Simulation summary

| formula | symmetry | case | functional | remark | result |
|---|---|---|---|---|---|
| Mg8Te3Se5 | Cm, monoclinic | - | GW (G0W0@r²SCAN) | - | calculated band gap 3.25 eV |
| Th3P4-type Sm3S4 | - | using the La3S4 cell parameters | HISS | - | calculated band gap 0.00 eV |
| TiMo5Al2 | P-4m2 | - | SevenNet-l3i5 (machine-learned potential) | - | C44 64.47 GPa; ν (Hill average) 0.352; longitudinal acoustic velocity (polycrystalline average) 6.433 km s⁻¹; polycrystalline transverse sound velocity 3.076 km s⁻¹; Debye temperature from elastic constants 414.3 K |
| C2H6Cl5SeTa | Cmc21 | +1.12% shear strain between [001] and [100] | r²SCAN+D3(BJ) | doubtful: the cell may not be fully relaxed | harmonic mean of the directional hole effective masses 4.186 mₑ; total energy per atom referenced to zero strain 0.028 meV/atom; shear stress 0.039 GPa |
| Mg2ZrPbO6 | R3, rhombohedral | - | MACE-MPA-0 (machine-learned potential) | - | enthalpy of formation -2.47 eV atom⁻¹ |
| Nb3Fe2Cu | P4/mmm, tetragonal | - | GGA-PBEsol | - | V/N 14.2 Å³ per atom |
| Co3Ni5 | Pmm2, orthorhombic | - | HSE | - | magnetic moment per atom 1.32 μ_B/atom |
| Mg2SnSe4 | Fd-3m, cubic | - | MS0 | - | enthalpy of formation -0.89 eV atom⁻¹ |